Calculated properties

Compound  Symmetry  System  Functional  Remark  Result  measured
trigonal W2Re6B(01-12) surface  P-3m1  -  r2SCAN meta-GGA  -  work function 4.93 eV  -
tetragonal tantalum dioxybromide  P4/mmm  -  r2SCAN meta-GGA  -  shear modulus 29 GPa; Young's modulus 73 GPa  -
trigonal Mg2Ir3Sb(10-12) surface  P-3m1  -  r2SCAN meta-GGA  -  surface energy 1.38 J/m2  -
cubic magnesium iodate  Pa-3  -  r2SCAN meta-GGA  -  density 4.04 g/cm³; cohesive energy 3.31 eV/atom  -
orthorhombic LuBiS3  Pnma  -  r2SCANh  -  static dielectric constant 33.7  -
cubic scandium pyrogermanate  Fd-3m  -  HSE06 hybrid DFT  -  calculated least direct gap 5.71 eV; calculated band gap with spin-orbit coupling 5.60 eV  -
tetragonal LiBiSe2  P41212  -  HSEsol  -  volume 23.6 Å³/atom  -
CdGa2SiP4  I-4  temperature: 300  Boltzmann equation in PET-MAD, on a structure that the potential relaxed and DFT didn't  -  share of the lattice thermal conductivity that is tunnelling between modes at 300 K by the Boltzmann equation in a learned potential 0.39 %; share of the heat-carrying phonons' scattering that is by four-phonon collisions at 300 K by the Boltzmann equation in a learned potential 8.7 %; free path beyond which half of the heat is carried at 300 K by the Boltzmann equation in a learned potential 422.6 nm; lattice thermal conductivity along a at 300 K by the Boltzmann equation in a learned potential 18.81 W/(m K); lattice thermal conductivity along b at 300 K by the Boltzmann equation in a learned potential 18.81 W/(m K); lattice thermal conductivity along c at 300 K by the Boltzmann equation in a learned potential 15.74 W/(m K)  -
monoclinic LiBaAlV2Si3O12  P21  -  r2SCAN+U  -  largest atomic moment 1.49 μB; magnetisation 0.00 T; lead of parallel spins over the best other order -1 meV per magnetic atom  -
hexagonal Zn2Mo3O8  P63mc  temperature: 300  Boltzmann equation in PET-MAD, on a structure that the potential relaxed and DFT didn't  -  mean lattice thermal conductivity at 300 K by the Boltzmann equation in a learned potential 9.22 W/(m K); lattice thermal conductivity in its best direction at 300 K by the Boltzmann equation in a learned potential 10.76 W/(m K); lattice thermal conductivity in its worst direction at 300 K by the Boltzmann equation in a learned potential 6.13 W/(m K); ratio of the best direction's lattice thermal conductivity to the worst's at 300 K by the Boltzmann equation in a learned potential 1.76; mean lattice thermal conductivity with one isotope of each element at 300 K by the Boltzmann equation in a learned potential 9.44 W/(m K); mean width of the phonons, as a share of their frequency, at 300 K by the Boltzmann equation in a learned potential 1.44 %  -
tetragonal Ba4Sr4PbFe4Hf2O16Br6(001) surface  P-4m2  -  r2SCAN+U  -  surface energy 0.06 J/m2  -
cubic Ta3Al  Pm-3n  -  r2SCAN, intrinsic part, bands filled at 300 K  -  spin Hall conductivity in r2SCAN -644 ħ/e S/cm; spin Hall conductivity in r2SCAN with the spin along its own flow 0 ħ/e S/cm  -
WRuB4  P-6m2  -  r2SCAN meta-GGA  -  shear modulus 223 GPa; Young's modulus 541 GPa  -
tetragonal silicon disulfide  P42/nmc  bands: hse06, direction: fastest, kelvin: 300, field: 20, length: 50  ensemble Monte Carlo (on r2SCAN's valleys corrected by HSE06)  -  maximum drift velocity of electrons 1.84 10⁷ cm/s; field at which electrons reach 90% of their maximum velocity 140 kV/cm; field at the electrons' peak velocity 200 kV/cm; fall of the electrons' velocity between the field of its maximum and twice that field 20 %; drift velocity of electrons at 20 kV/cm 0.50 10⁷ cm/s; mean energy of electrons at 20 kV/cm 0.044 eV  -
monoclinic InPb3Bi  Cm  -  r2SCAN+rVV10  -  bulk modulus 46 GPa  -
tetragonal Ba3Sn2O5S2  P4/mmm  -  r2SCAN+rVV10  -  density 6.17 g/cm³; energy above competing phases 28 meV/atom; cohesive energy 5.19 eV/atom  -
Rh2WO6  P42/mnm  -  r2SCAN+U  -  static dielectric constant 19.9  -
Ge2TeI2  R-3m  -  r2SCAN meta-GGA  -  magnetic moment 0.00 μB/atom  -
Zn13Sb10  C2  temperature: 600, bands: hse06, doping: 19  r2SCAN's bands fitted to HSE06's (with spin-orbit coupling)  -  band gap of the bands used, in HSE06 with spin-orbit coupling, negative for an overlap 0.56 eV  -
CuCd2AlTe4  I-4  -  HSE06 with spin-orbit coupling  -  excess of the least direct gap over the band gap by HSE06 with spin-orbit coupling 0.00 eV; narrowing of HSE06's band gap by spin-orbit coupling 0.25 eV  -
orthorhombic PbPtSe  Pca21  -  r2SCAN+rVV10  -  bulk modulus 110 GPa  -
cubic BaSnO3  Pm-3m  temperature: 300, grain: 20, mass of: O, mass: 4.0  Boltzmann equation in the hybrid HSE06, with O's mass set to 4  -  mean lattice thermal conductivity in grains of 20 nm at 300 K by the Boltzmann equation in HSE06, with one element's mass changed 6.76 W/(m K)  -
hexagonal MgCo6Si6  P6/mmm  -  r2SCAN meta-GGA  -  bulk modulus 204 GPa  -
orthorhombic Zr7TiNi4  Imma  -  DFT (PBEsol)  -  magnetic moment 0.00 μB/atom  -
monoclinic Ga3AsS3  Cm  -  Boltzmann equation in r2SCAN+rVV10  -  share of the lattice thermal conductivity that is tunnelling between modes at 300 K by the Boltzmann equation in r2SCAN 0.42 %; ratio of the best direction's lattice thermal conductivity to the worst's at 300 K by the Boltzmann equation in r2SCAN 2.43; lattice thermal conductivity in its worst direction at 300 K by the Boltzmann equation in r2SCAN 7.27 W/(m K); mean width of the phonons, as a share of their frequency, at 300 K by the Boltzmann equation in r2SCAN 0.80 %; mean lattice thermal conductivity in r2SCAN with dispersion forces at 300 K 12.3 W/(m K)  -
triclinic BiMnGaO5  P-1  -  Boltzmann equation in r2SCAN+U  without scattering by spins  ratio of the best direction's lattice thermal conductivity to the worst's at 300 K by the Boltzmann equation in r2SCAN+U 1.28; lattice thermal conductivity in its worst direction at 300 K by the Boltzmann equation in r2SCAN+U 3.01 W/(m K); mean lattice thermal conductivity in r2SCAN+U at 300 K 3.43 W/(m K)  -
TaCoSi  F-43m  temperature: 300, mass of: Co, mass: 28.0  Boltzmann equation in r2SCAN, with Co's mass set to 28  -  mean lattice thermal conductivity at 300 K by the Boltzmann equation in r2SCAN, with one element's mass changed 63.25 W/(m K); lattice thermal conductivity in its best direction at 300 K by the Boltzmann equation in r2SCAN, with one element's mass changed 63.25 W/(m K); lattice thermal conductivity in its worst direction at 300 K by the Boltzmann equation in r2SCAN, with one element's mass changed 63.25 W/(m K); ratio of the best direction's lattice thermal conductivity to the worst's at 300 K by the Boltzmann equation in r2SCAN, with one element's mass changed 1.00; mean lattice thermal conductivity with one isotope of each element at 300 K by the Boltzmann equation in r2SCAN, with one element's mass changed 64.13 W/(m K); mean width of the phonons, as a share of their frequency, at 300 K by the Boltzmann equation in r2SCAN, with one element's mass changed 0.25 %  -
monoclinic FeAlF5  C2/m  -  r2SCAN+U  -  bulk modulus 79 GPa  -
bismutocolumbite (bismuth niobate)  -  -  r2SCAN with the gap of HSE06, with independent particles  -  film's extinction coefficient k at 365 nm 0.00; film's refractive index n at 365 nm 2.49  -
orthorhombic Cu3GaS4  Amm2  -  r2SCAN meta-GGA  -  volume 17.9 Å³/atom  -
TaC  P63/mmc  -  r2SCAN+rVV10  -  formation energy -0.70 eV/atom  TaC (phase not stated): formation enthalpy = -144.1 kJ/mol (single crystal, 298.15 K, extrapolated to x = 1 from TaC_x data, oxygen bomb calorimetry)
trigonal La6Al14Sn20Sb19  P-3m1  -  r2SCAN meta-GGA  -  bulk modulus 50 GPa  -